DFT results

MgCN2 (space group P63/mmc), B substituting for C, 5.56% B by DFT (r2SCAN) -> lattice constant a 3.259 Å, lattice constant c 9.455 Å, mean distance from the doped site to its 2 nearest neighbours 1.324 Å, change in volume per atom 0.154 %
stannite Cu₂CdGeSe₄ (space group I-42m), Ga substitutional on Cu, sublattice concentration 1/8 by DFT-PBEsol -> substitution energy 0.65 eV
ordered PbS₀.₆Se₀.₄ (space group I4/mmm) by r²SCAN+rVV10 -> hole mass (harmonic mean over directions) 0.140 m_e
BaAl₂Si₂(101) surface (space group I4/mmm), 8.0 Å thick film by DFT-PBEsol -> surface energy 0.77 J/m²
CaGe₂ (space group P-3m1), neutral vacancy on the Ca sublattice (8-fold site), 36 atoms per supercell by hybrid DFT (HSE06) -> density of states within about 0.4 eV of the Fermi level 0.117 states/eV per atom
Au2In (space group I4/mmm), Pd substituting for Au, 1 in 18 by DFT-PBEsol -> substitution energy -0.51 eV
Ge₂Bi₃SbTe₈ (space group Pm) by r²SCANh (remark: doubtful: it includes the strain energy of another functional's geometry) -> energy of mixing from GeBi2Te4 and GeSb2Te4 in the R-3m structure 0.219 meV/atom
HfAsP(100) surface (space group P4/nmm), 10.7 Å thick film by r²SCAN+SOC -> work function 4.44 eV
Ni2PtF8 (space group C2/m) by hybrid DFT (HSE06) (remark: not the ground state) -> lattice constant a 9.303 Å, lattice constant b 6.778 Å, lattice constant c 4.185 Å, density 5.847 g/cm³, mean distance to the nearest neighbour 1.947 Å, β of the conventional cell 91.71 °
BaIn₃Bi₂ (space group C2/m) by DFT-PBEsol -> lattice constant a 16.74 Å, lattice constant b 5.707 Å, lattice constant c 9.424 Å, density 7.947 g/cm³, mean distance to the nearest neighbour 3.138 Å, β of the conventional cell 123.4 °
GaAl₄AsSb₄(11-20) surface (space group R3m), 4.3 Å thick film by DFT (r2SCAN) -> mean distance to the nearest neighbour 2.549 Å, distance between the film's outermost nuclei 2.806 Å, shortest distance between two atoms 2.393 Å
Be₃Nb (space group R-3m) by HISS -> density of states within about 0.4 eV of the Fermi level 0.204 states/eV per atom